Computed values

RPBE on rescaled rev-vdW-DF2 geometries gives the Si-terminated NiSi2(111) slab with Pt substituted at one Si site 3.0 Å below the surface (remark: the same calculation in rev-vdW-DF2 missed its lab check on pure metals) a substitutional formation energy E_form (Pt supplied by solid platinum, Si removed to solid silicon) of -0.43 eV and an energy change on moving the impurity to this site from an equivalent site 4.6 Å below the surface of 0.22 eV.